Computed values

With DFT-r2SCAN, we obtain for GaNV₂ MAX phase a mass per unit volume of 6.686 g cm⁻³, an average nearest-neighbor distance of 2.163 angstrom, an a of 2.892 angstrom, a lattice parameter c of 12.73 angstrom and a mean bond length between the V site and its 3 nearest neighbours of 1.990 angstrom. Experiment gives it c = 12.93 Å (Cr2AlC type). Calculations on triclinic AlCu₂InOSe₃ in P1, no. 1 with DFT-r2SCAN yield a mass per unit volume of 5.464 g cm⁻³, an average nearest-neighbor distance of 2.150 angstrom, an a of 5.431 angstrom, a b of 5.437 angstrom, a lattice parameter c of 6.575 angstrom and a mean bond length between the O site and its 4 nearest neighbours of 2.051 angstrom. Calculations on monoclinic Si₄TaZr₃ in Pm, no. 6 with DFT-r2SCAN yield a mass per unit volume of 6.950 g cm⁻³, an average nearest-neighbor distance of 2.568 angstrom, an a of 5.232 angstrom, a b of 3.778 angstrom, a lattice parameter c of 6.854 angstrom and a conventional unit-cell parameter β of 90.73 °. With DFT-r2SCAN, we obtain for BAl3P3Sb in Pmm2 a mass per unit volume of 3.167 g cm⁻³, an average nearest-neighbor distance of 2.311 angstrom, an a of 3.787 angstrom, a b of 3.796 angstrom, a lattice parameter c of 11.18 angstrom and a mean bond length between the B site and its 4 nearest neighbours of 2.170 angstrom. Calculations on tetragonal Al₃CuIr in I4mm, no. 107 with DFT-PBEsol yield a mass per unit volume of 8.035 g cm⁻³, an average nearest-neighbor distance of 2.575 angstrom, an a of 2.909 angstrom, a lattice parameter c of 16.45 angstrom and a mean bond length between the Ir site and its 12 nearest neighbours of 2.693 angstrom. With DFT-r2SCAN, we obtain for rhombohedral Hg₃PbS₅Zn in R3m, no. 160 a mass per unit volume of 6.558 g cm⁻³, an average nearest-neighbor distance of 2.519 angstrom, an a of 4.114 angstrom, a lattice parameter c of 53.61 angstrom and a mean bond length between the Pb site and its 4 nearest neighbours of 2.835 angstrom. Calculations on Lu2Mn3NiSn4 in C222 with DFT-PBEsol (remark: doubtful) yield a mass per unit volume of 9.018 g cm⁻³. With DFT-r2SCAN, we obtain for monoclinic ordered LaAlTe₀.₅Se₁.₅ in Pm, no. 6 a mass per unit volume of 5.555 g cm⁻³, an average nearest-neighbor distance of 2.680 angstrom, an a of 6.061 angstrom, a b of 4.193 angstrom, a lattice parameter c of 8.190 angstrom and a conventional unit-cell parameter β of 90.26 °. Calculations on tetragonal Bi₂Cs₂SrZn in P-4m2, no. 115 with DFT-r2SCAN yield a mass per unit volume of 5.445 g cm⁻³, an average nearest-neighbor distance of 3.463 angstrom, an a of 5.271 angstrom, a lattice parameter c of 9.186 angstrom and a mean bond length between the Zn site and its 4 nearest neighbours of 3.200 angstrom. With DFT-r2SCAN, we obtain for A15 AuV₃ (+2.4% biaxial strain parallel to (001)) a mass per unit volume of 9.913 g cm⁻³, an average nearest-neighbor distance of 2.479 angstrom, a shortest V–neighbor distance in the first coordination shell of 2.385 angstrom, a longest V–X distance (X = first-shell neighbor) of 3.030 angstrom and an out-of-plane strain normal to (001) of -1.430 %. Calculations on rhombohedral Al₂Bi₂Ca in R-3m, no. 166 with DFT-r2SCAN yield a mass per unit volume of 5.591 g cm⁻³, an average nearest-neighbor distance of 2.796 angstrom, an a of 4.433 angstrom, a lattice parameter c of 26.81 angstrom and a mean bond length between the Bi site and its 3 nearest neighbours of 2.797 angstrom. Calculations on trigonal Hf₂O₆Ti in P-3m1, no. 164 with r2SCAN+D3(BJ) yield a mass per unit volume of 7.026 g cm⁻³, an average nearest-neighbor distance of 2.057 angstrom, an a of 3.153 angstrom, a lattice parameter c of 13.75 angstrom and a mean bond length between the O site and its 3 nearest neighbours of 2.057 angstrom.